Simulation summary

## ZnDyPO in R-3m
hybrid DFT (HSE06) results
remark: 4f levels left out
calculated electronic band gap: 1.97 eV

## Y4SnGeTe2 in I-4m2
r²SCAN+rVV10 results
optical dielectric constant (real part, 633 nm): 6.2
imaginary part of the dielectric function at 633 nm: 11